DFT results

## underdense amorphous InGaZnO4 of density 4.75 g/cm³, O atom (bonded to 1 Ga and 2 Zn; 3.59 Å from the defect) at an O vacancy (charge 0; the missing O was bonded to 2 In and 1 Ga; nearest metals In at 1.5 Å, Ga at 1.7 Å, Zn at 2.5 Å, In at 2.7 Å and Ga at 3.0 Å)
r²SCAN results
remark: not checked against measurements; a learned potential made the glass; includes a lasting rearrangement of the glass; with the core hole its sign may differ
initial-state contribution to the O 1s binding energy shift from the average over O atoms in the defect-free film: -0.83 eV
O 1s binding energy shift in the initial-state approximation, relative to the same atom without the defect: 0.01 eV

## amorphous oxide of Ga and Zn in the atomic ratio 2:1, O atom (bonded to 1 Ga and 3 Zn; 3.66 Å from the defect) at interstitial H (charge -1; as H on metal; nearest metals Ga at 1.6 Å, Ga at 2.7 Å, Zn at 2.8 Å, Zn at 3.0 Å and Ga at 3.0 Å)
r²SCAN results
remark: not checked against measurements; a learned potential made the glass; usually not the lowest form at this charge; includes a lasting rearrangement of the glass; without the cell's charged background, about 0.2 eV higher per unit of positive charge; with the core hole its sign may differ
initial-state contribution to the O 1s binding energy shift from the average over O atoms in the defect-free film: 0.07 eV
O 1s binding energy shift in the initial-state approximation, relative to the same atom without the defect: -0.27 eV

## amorphous indium gallium zinc oxide with an atomic ratio of In:Ga:Zn = 2:3:1, O atom (bonded to 1 In, 1 Ga and 1 Zn; 2.72 Å from the defect) at interstitial H (charge -1; as a hydroxyl; nearest metals Ga at 2.5 Å, In at 2.7 Å, Ga at 2.9 Å, In at 2.9 Å and Ga at 3.1 Å)
r²SCAN results
remark: not checked against measurements; a learned potential made the glass; metals trap two of the electrons, and in HSE06 such forms are almost never as stable as charge +1; without the cell's charged background, about 0.2 eV higher per unit of positive charge; with the core hole its sign may differ
initial-state contribution to the O 1s binding energy shift from the average over O atoms in the defect-free film: -0.18 eV
O 1s binding energy shift in the initial-state approximation, relative to the same atom without the defect: 0.01 eV

## amorphous indium gallium zinc oxide with an atomic ratio of In:Ga:Zn = 1:2:1, O atom (bonded to 1 In, 1 Ga and 2 Zn; to 1 Ga and 2 Zn without the defect; 3.08 Å from the defect) at an O vacancy (charge 0; the missing O was bonded to 1 In, 1 Ga and 1 Zn; nearest metals In at 1.3 Å, Ga at 1.7 Å, Zn at 3.2 Å, In at 3.4 Å and Zn at 3.5 Å)
r²SCAN results
remark: not checked against measurements; a learned potential made the glass; includes a lasting rearrangement of the glass; with the core hole its sign may differ
initial-state contribution to the O 1s binding energy shift from the average over O atoms in the defect-free film: -0.10 eV
O 1s binding energy shift in the initial-state approximation, relative to the same atom without the defect: 0.27 eV